| compound | space group | case | functional | remark | result |
|---|---|---|---|---|---|
| InGa4P4Sb | Imm2 | (100) surface, 6.0 Å film | HSE06 | - | surface energy 0.70 J/m2 |
| Sc2S2Te | Immm | (010) surface, 10.1 Å film | r²SCAN | - | surface energy 0.40 J/m2 |
| Li2H6PtO6 | P-3 | Cd substituting for Li, 1 in 6 | r2SCAN+D3(BJ) | - | net spin moment of the cell 0.999 μB; largest spin moment on one atom 0.205 μB |
| Cu2CdGeTe4 | I-42m | In substituting for Cd, 1 in 5 | r²SCAN | doubtful | substitution energy 0.32 eV |
| FeCoAs4 | P2/m | neutral Co vacancy, 24-atom cell | PBEsol+DMFT | - | largest lasting moment of a d shell in the paramagnet 0.509 μB; largest instantaneous moment of a d shell 1.687 μB |
| TiCoPdGa | I-4m2 | neutral Co_Pd center, 32-atom cell, from the pure elements | LDA | doubtful: it includes the strain energy of another functional's geometry | defect formation energy 0.39 eV |
| Y6ZnGeN8 | P-42m | Si_Ge center, 1 in 4 | DD-PBE0 | - | computed widest gap near the Fermi level 1.514 eV; computed gap between filled and empty levels 1.514 eV |
| InAl8(001) slab | I4/mmm | 6.0 Å film | LDA | - | work function 4.59 eV |
| Ag3Cu | R-3m | (11-20) surface, 4.2 Å film | MACE-MPA-0 (machine-learned potential) | - | surface energy 0.91 J/m2 |
| PtB | - | (11-20)-oriented slab, about 9 Å thick, with Ni for the outermost Pt | GGA-PBEsol | - | computed band gap 0.00 eV |
| TaIrZn2 | F-43m | Cu_Zn center (next to 4 Ir and 4 Zn), 1 in 16 | MACE-MPA-0 (machine-learned potential) | - | substitution energy 0.24 eV |
| Sc2BiSe | R3m | neutral V_Se center, 28-atom cell, from the pure elements | LAK | doubtful: it includes the strain energy of another functional's geometry | defect formation energy 4.25 eV |